Computed values

r²SCAN gives LiMn6Ga2Ge4 in Amm2 a density of 6.50 g/cm³, an energy above competing phases of 71 meV/atom, a cohesive energy of 3.40 eV/atom and a states at Fermi level of 0.41 per eV per atom.